## 1T-TaS₂/single-layer MoSi₂N₄
r2SCAN+rVV10 with HSE06 band edges results
remark: this method failed a lab check: a barrier's change between two contacts, against spectra
electron barrier: 1.57 eV
hole barrier: 0.811 eV

## trigonal Rb₂PtC₂(10-10) on an orthorhombic Bi₂SiO₅(100) substrate
r2SCAN+rVV10 with HSE06 band edges results
valence offset (film less substrate): 4.36 eV
conduction offset (film less substrate): 2.11 eV

## tetragonal TiAl₃(112)/tetragonal TiAl(101) interface
r2SCAN+rVV10 results
work of separation: 3.77 J/m²
shortest distance across: 2.72 Å
contact potential: -0.175 eV

## Al0.125Ga0.875N/Al0.5625Ga0.4375N on Al0.6875Ga0.3125N(0001)
HSE06 + SOC results
electron barrier from the first layer into the second: 0.533 eV
calculated first layer's gap: 3.56 eV
calculated second layer's gap: 4.50 eV

## β-In₂S₃(001)/cubic NaCl(100) interface
r2SCAN+rVV10 results
work of separation: 0.528 J/m²
shortest distance across: 2.77 Å
interface dipole: 0.938 eV

## Ta₄FeGa intermetallic in P4/mcc
r2SCAN results
density: 14.35 g/cm³
energy above competing phases: 25 meV/atom
cohesive energy: 6.72 eV/atom
states at Fermi level: 0.63 per eV per atom

## P21/m ZrTe3(001) on P42/mnm MgF2(100)
r2SCAN+rVV10 results
shortest distance across: 3.19 Å
interface dipole: -0.199 eV

## fcc Pd(100)/orthorhombic BaTiO₃(100) interface
r2SCAN+rVV10 results
remark: this method failed a lab check: work of separation
work of separation: 1.90 J/m²